DFT results

[PBEsol at r²SCAN's lattice] OZn, nearest-neighbor V_Zn–N_O pair, q = -2, point group Cs: average distance between the defect N atom and 3 neighboring Zn atoms = 1.889 Å